DFT results

Calculations on ordered In3Se1.5S2.5 [Cm] with PET-MAD-S 1.6 (machine-learned potential) yield a Voigt–Reuss–Hill shear modulus of 14.15 GPa, a polycrystalline Young's modulus (Hill) of 39.21 GPa, a highest Gamma-point phonon wavenumber of the calculated cell of 266.3 cm^-1, an E_mix (ref. In3S4 and In3Se4, both Fd-3m) of 7.210 meV atom⁻¹, a Hill-averaged Poisson ratio of 0.386 and a longitudinal wave speed cL in a polycrystal of 3.873 km/s.

With MS2, we obtain for the point defect Al_In in SrMg5In2 [Immm] (1 in 6) (remark: doubtful: it includes the strain energy of another functional's geometry) a substitutional energy of 0.4 eV.

With DFT (r2SCAN), we obtain for PbCd3Se2S2 [Cm] a computed band-gap energy of 1.7 eV.

Calculations on Ti7WSn2C4P2 [Aem2] (far pair) with hybrid DFT (HSE06) (remark: doubtful: it includes the strain energy of another functional's geometry) yield a pair association energy (negative favors association) of 0.235 eV.

With DFT (r2SCAN), we obtain for CoNi3Cu2Al6 [P4mm] an electronic DOS in a window of about ±0.4 eV centered on the Fermi energy of 0.307 states/eV per atom, a near-EF spin polarization of 3.25 % and a largest local magnetic moment (spin contribution) of 0.745 μ_B.

With DFT (r2SCAN), we obtain for a (10-10) slab of MnNi5 (about 7 Å thick ({11-20} on the underlying hexagonal axes), with Pt for the outermost Ni) an E_vac − EF of 5.1 eV.

Calculations on V7Fe6 [R-3m] with PET-OMat-S (machine-learned potential) yield a lowest ω_opt(Γ) (< 0 if imaginary) of 103.1 cm^-1.

With PBEsol+DMFT, we obtain for the point defect Li_i (q = 0) in LiBa3Ru2O9 [P-3m1] (30-atom cell) a long-time d-shell moment in the paramagnet (maximum over sites) of 1.806 μ_B and a maximum instantaneous local moment of a d shell of 2.315 μ_B.

With r²SCAN+SOC, we obtain for MgLa2Pt3Sn4 [C222] an electronic DOS in a window of about ±0.4 eV centered on the Fermi energy of 0.376 states/eV per atom.

Calculations on LiAlSe2 [P-4m2] with AFQMC yield a cohesive energy of the solid of 3.878 eV atom⁻¹.

Calculations on Ti5WGe2Si2 [Cmmm] with DFT (PBEsol) yield an electronic DOS in a window of about ±0.2 eV centered on the Fermi energy of 0.777 states/eV per atom.

Calculations on the point defect S_O (site 2 of 4) in Sc3AlO6 [Cmc2_1] (4.17% S) with hybrid DFT (HSE06) yield a computed maximum gap around the Fermi energy of 5.408 eV and a computed HOMO-LUMO energy gap ΔEHL of 5.408 eV.

With DFT-LDA, we obtain for the point defect Hf_Ni (q = 0) in Hf4NiGe [I422] (24-atom cell) an electronic DOS in a window of about ±0.4 eV centered on the Fermi energy of 1.036 states/eV per atom.

With DFT (r2SCAN), we obtain for the point defect Cd_Ag in LaAgOSe [P4/nmm] (1 in 8) an a-axis lattice constant of 4.137 Å, a cell length c of 9.519 Å, an average distance from the dopant site to its 8 nearest neighbors of 2.899 Å and a per-atom volume change ΔV/V0 of 1.483 %.

Calculations on PtNi5 [P-3m1] with DFT (PBEsol) yield a net magnetization of 0.6 μB per atom.

With r²SCAN+rVV10, we obtain for beta-Mn3Al9Si (remark: doubtful: the moment doesn't fit the electron count, so bands are partly filled on this k-mesh) a largest local magnetic moment (spin contribution) of 1.985 μ_B.

Calculations on the (001) surface plane of YAgSSe [P2_1] (13.0 Å film) with optPBE-vdW yield an E_surf of 0.6 J/m2.

With DFT (PBEsol), we obtain for Pt2AgZn2 [P4/mbm] (remark: without LO-TO splitting) an ω_max(Γ) of 256 cm^-1.

Calculations on the point defect Ge_In (site 1 of 2) in ordered In0.5Ga0.5As [I-42m] (1 in 8) with DFT (r2SCAN) yield an a-axis lattice constant of 5.889 Å, a cell length c of 23.44 Å, an average distance from the dopant site to its 4 nearest neighbors of 2.536 Å and a per-atom volume change ΔV/V0 of -0.394 %.

Calculations on the (100) surface of stannite CuZn2InS4 [I-42m] (10.8 Å film) with DFT (r2SCAN) yield an E_vac − E_VBM of 5.2 eV.

Calculations on the point defect Ga_Ni in Nb3NiSe6 [P6_322] (1 in 4) with HISS (remark: not the ground state) yield a total spin magnetic moment of the cell of 5.365 μ_B and a largest local magnetic moment (spin contribution) of 1.496 μ_B.

Calculations on a neutral Sr vacancy in Sr2Pd4GeAs3 [P-4m2] (30-atom cell) with DFT (PBEsol) yield an electronic DOS in a window of about ±0.4 eV centered on the Fermi energy of 0.534 states/eV per atom.

Calculations on the (100) surface plane of Ru2CoNiAl4 [I4/mmm] (10.4 Å film) with TM yield an E_vac − EF of 4.9 eV.

With DFT (r2SCAN), we obtain for Zr2NiCu [P2_1/m] a shortest nearest-neighbor distance of 2.555 Å.